First-principles data

- low-density amorphous structure of InGaZnO₄ at 4.75 grams per cubic centimetre, O atom (neighbours Ga at 1.91 Å (which has 4 O), In at 1.99 Å (4 O), In at 2.04 Å (5 O); 2.8 Å from the defect) at an O vacancy holding one H (charge +1; as H on metal; the missing O was bonded to 2 In and 1 Ga; nearest metals Ga at 1.8 Å, In at 2.3 Å, In at 2.7 Å, Zn at 3.2 Å and In at 3.5 Å): HSE06 ΔSCF on r²SCAN geometries (remark: not checked against measurements; a learned potential made the glass; without the cell's charged background, about 0.2 eV higher per unit of positive charge) core-level O 1s binding-energy shift (relative to its element's mean in the defect-free film) 0.37 eV